O vacancy with added H near the interface of SiO$_{2}$ on the polar faces of 4H-SiC, 0.7 Å into the amorphous SiO$_{2}$ from interface 2, the C face (000$\bar{1}$) of 4H-SiC against SiO$_{2}$; HSE06 hybrid DFT (remark: one site in one model; not checked against measurements); binding energy (positive if bound) relative to interstitial H 7.0 Å into the 4H-SiC, Fermi level at the VBM of 4H-SiC: 2.03 eV; hydrogen binding energy (> 0 if bound) relative to the interstitial 7.0 Å within 4H-SiC, E$_{F}$ at mid-gap of 4H-SiC: 2.16 eV; dissociation energy to interstitial H 7.0 Å inside the 4H-SiC, Fermi level at the bottom of the 4H-SiC conduction band: 1.47 eV